[optB88-vdW on rev-vdW-DF2 geometries] bare Cu(100), ordered monolayer of the thiol C12H10S (R-SH → RS* + ½ H2, R = biphenyl-4-yl), 3.94 molecules per nm², 2 per cell (remark: not checked against measurements; noisy by about 0.05 eV): work function of the uncoated surface = 4.87 eV